| compound | case | theory | remark | average Bader charge, before surface modification, on surface O atoms that receive 1 added H [e] | final-state mean Bader charge of surface oxygen bonded to 1 added H [e] |
|---|---|---|---|---|---|
| HCl/a-HfO₂ at 1.7 HCl adsorbed per nm², with 6.7 OH per nm² before adsorption | 1.20 nm² surface cell | r2SCAN+rVV10 | one patch of a glass that a learned potential made | -1.27 | -1.25 |